Calculated properties

According to DFT (r2SCAN), hexagonal La2O3 [P-3m1] (at 300 K) has a size of cubic forces relative to harmonic forces in per cent for classical thermal motion of 15, a percent of heat-carrying phonon scattering due to four-phonon processes of 13 and a coherence contribution to lattice thermal conductivity in percent of 7. At the r2SCAN+rVV10 level, rock-salt BaTe [Fm-3m] (temp. 600 K) shows a size of cubic forces relative to harmonic forces in per cent for classical thermal motion of 28, a percent of heat-carrying phonon scattering due to four-phonon processes of 29 and a coherence contribution to lattice thermal conductivity in percent of 2.